First-principles data

Ba3CaSe4 (Cmmm), As substituting for Se (next to 5 Ba and 1 Ca), 1 in 16 by DSH (remark: doubtful) → computed widest gap near the Fermi level 1.538 eV
RuPd2NiGe2 (P42/nmc), (100) surface, 3.7 Å film by hybrid DFT (HSE06) → magnetic moment 0.2 μB/atom